compound & space group & case & theory & remark & result \\
\hline
gas-phase reaction MgH2 + NH3 → MgH(NH2) + H2 & - & - & ωB97M(2)//PBE0-D3(BJ) & not checked against measurements; the barrier from the reactants' complex may be much higher & activation enthalpy at 298 K (one step, from separated reactants) 15.7 kJ/mol \\
Mo(110) with a 0.5 ML p(2×1) O overlayer in threefold hollow sites & - & reaction N2H4 → NHNH2* + H* (dissociative adsorption), lateral cell area of 1.12 nm² & RPBE//r2SCAN+rVV10 & r2SCAN+rVV10 missed its lab check on barriers & activation barrier (from the adsorbed state) 0.64 eV; transition-state energy (relative to the separated reactants) 0.07 eV; reverse barrier 0.63 eV \\
gas-phase reaction Fe(vtms)(CO)4 → Fe(CO)4 + SiMe3(vinyl) & - & vtms: vinyltrimethylsilane & r2SCAN-D4//PBE0-D3(BJ) & this method missed its lab check; a ground state's spin is unsure & bond dissociation enthalpy at 298 K 135.7 kJ/mol \\
NO adlayer on the Si-terminated CoSi$_{2}$(111) surface & - & lateral cell area: 1.12 nm² & r2SCAN+rVV10//rev-vdW-DF2 & not checked against measurements; the surface itself rearranges & mean adsorption energy per adsorbate (negative if bound) (9.9 per nm²) -1.99 eV; mean adsorption energy per adsorbate (negative if bound) (10.8 per nm²) -1.93 eV; mean adsorption energy per adsorbate (negative if bound) (11.7 per nm²) -1.70 eV \\
bare Ru(0001) slab & - & reaction RuCpEt(CO)2 → C9H9O2Ru* + H* (by C-H scission; RuCpEt(CO)2 = dicarbonyl(cyclopentadienyl)(ethyl)ruthenium) at a full inhibitor layer of butanethiol (bound by BuSH → C4H9S* + ½ H2; 5.7 per nm²), less one molecule per cell,, in-plane cell area 1.57 nm², pressure of the gas 10 Pa & transition-state theory on rev-vdW-DF2//r2SCAN+rVV10 & not checked against measurements; an unconfirmed saddle; assumes that the H is carried off; with estimated vibrations & log10 of the net rate per site in s⁻¹, ignoring competing reactions (150 °C) -14.3; log10 of the net rate per site in s⁻¹, ignoring competing reactions (250 °C) -12.1; log10 of the net rate per site in s⁻¹, ignoring competing reactions (350 °C) -10.6 \\
Pca2₁ Hf$_{0.5}$Zr$_{0.5}$O$_{2}$ with 6.25% Er on cation sites, compensated by vacancies on 1.56% of O sites & - & zero external stress, random alloy modelled by one Hf$_{15}$Zr$_{15}$Er$_{2}$O$_{63}$ SQS & DFT (LDA) & not checked against measurements & mean optical permittivity 5.25 \\
aqueous-phase scission of the germanium–tin bond in GeH$_{2}$(OH)-SnH$_{3}$ (a molecular model for GeSn) by the F⁻ ion & - & extra explicit H2O: 3, etchant: 1 mol/L, pathway: direct, no adduct & LC-ωPBE-D3(BJ)/SMD//B3LYP-D4 & this method missed its lab check & Gibbs energy of the reactant complex relative to the separated reactants (25 °C) 29.2 kJ/mol; Gibbs energy of the first transition state relative to the separated reactants (Ge-F forms and Ge-Sn breaks, 25 °C) 122.2 kJ/mol; Gibbs energy of the intermediate relative to the separated reactants (with the bond broken and a new group on the center, 25 °C) 111.4 kJ/mol; Gibbs energy of the second transition state relative to the separated reactants (Ge-O forms and H transfer, 25 °C) 141.4 kJ/mol; Gibbs energy of the product complex relative to the separated reactants (25 °C) 56.6 kJ/mol \\
SiO$_{2}$/Si$_{0.75}$Ge$_{0.25}$(001) strained to Si & - & Si atom (bonded to 3 O at 1.62 to 1.65 Å and 1 Si at 2.62 Å; 1.4 Å from the defect's centre; 3.3 Å into the amorphous SiO2 from the interface) at an O vacancy (charge 0; 3.0 Å into the amorphous SiO2 from the interface) in a stack & HSE06 ΔSCF & atoms' shifts narrowly missed their lab check; one small model of the interface; the alloy is an ordered stand-in; the frozen core made Si's shifts 12% too large in test molecules; includes this model's interface dipole & core-level Si 2p binding-energy shift (relative to the mean line inside the Si0.75Ge0.25 without the defect) 3.82 eV \\
the gas-phase dissociative electron attachment e⁻ + FeF2(CO) → FeF(CO) + F⁻ & - & - & B2GP-PLYP-D3(BJ)//ωB97X-D3(BJ) & not checked against measurements; spin-contaminated & thermochemical threshold energy at 0 K 1.29 eV \\
the gas-phase reaction GaH3 + H2O → GaH2(OH) + H2 & - & - & transition-state theory on CCSD(T)//PBE0-D3(BJ) & not checked against measurements; the barrier from the reactants' complex may be much higher & log10 of the rate per molecule in s⁻¹ under 100 Pa of the co-reactant (200 °C) -2.0; log10 of the rate per molecule in s⁻¹ under 100 Pa of the co-reactant (300 °C) -1.0; log10 of the rate per molecule in s⁻¹ under 100 Pa of the co-reactant (400 °C) -0.3 \\
amorphous Ga2O3 & - & Ga atom (bonded to 5 O; 3.80 Å from the defect) at interstitial H (charge +1; as a hydroxyl; nearest metals Ga at 2.4 Å, Ga at 2.5 Å, Ga at 3.0 Å, Ga at 3.3 Å and Ga at 3.4 Å) & DFT-r2SCAN & not checked against measurements; a learned potential made the glass; without the cell's charged background, about 0.2 eV higher per unit of positive charge; with the core hole its sign may differ & initial-state Ga 1s binding-energy shift (relative to its element's mean in the defect-free film) 0.21 eV; initial-state Ga 1s binding-energy shift (relative to the same atom without the defect) 0.38 eV \\
gaseous B(SiCl3)Cl2 & - & name: dichloro(trichlorosilyl)borane & binary-encounter-Bethe (BEB) theory on Hartree-Fock orbitals with an ωB97M-V threshold & not checked against measurements & total electron-impact ionization cross section at 100 eV 17.9 Å²; total electron-impact ionization cross section at 200 eV 13.9 Å²; total electron-impact ionization cross section at 500 eV 7.99 Å²; total electron-impact ionization cross section at 1000 eV 4.80 Å² \\
a-In-Ga-Zn-O (In:Ga:Zn = 1:2:1) containing an H_i defect & - & q = -1, H–Zn = 1.67 Å, H–Ga = 1.86 Å, nearest O at 2.45 Å from H & DFT-r2SCAN & a learned potential made the glass; this method's wavenumbers just missed their lab check & highest harmonic wavenumber of H 1497 cm-1; Bader charge of H -0.49 e \\
Ge$_{2}$LaLi & Pnma, orthorhombic & r2SCAN-relaxed structure, b < a < c & HSE06 + Boltzmann transport with a constant mean free path & not checked against measurements & transverse orbital magnetoresistance Δρ/ρ (averaged over three axes, with field times mean free path at 100 T nm) 2.1 %; transverse orbital magnetoresistance Δρ/ρ (averaged over three axes, with field times mean free path at 1000 T nm) 62 %; longitudinal orbital magnetoresistance Δρ/ρ (averaged over three axes, with field times mean free path at 100 T nm) 0.78 %; longitudinal orbital magnetoresistance Δρ/ρ (averaged over three axes, with field times mean free path at 1000 T nm) 16 % \\
h-BN & P63/mmc & W on B's site, with the pure elements as reservoirs & rev-vdW-DF2 with HSE06 band edges & not converged with the cell's size; not checked against measurements & formation energy with Fermi level in mid gap 7.79 eV; most stable charge with Fermi level in mid gap 1 e \\
nickel monosilicide & Pmmn, orthorhombic & r2SCAN-relaxed structure, a < b < c & r2SCAN + Boltzmann transport with a constant relaxation time & this method missed its lab check on Hall coefficients for a constant mean free path; the mean Hall coefficient's sign depends on the scattering that is assumed & ordinary weak-field Hall coefficient at 295 K (negative if electron-like) (field along a) 2.73 ×10⁻¹⁰ m³/C; ordinary weak-field Hall coefficient at 295 K (negative if electron-like) (field along b) -0.668 ×10⁻¹⁰ m³/C; ordinary weak-field Hall coefficient at 295 K (negative if electron-like) (field along c) 1.67 ×10⁻¹⁰ m³/C; ordinary weak-field Hall coefficient at 295 K (negative if electron-like) (averaged over directions) 1.24 ×10⁻¹⁰ m³/C \\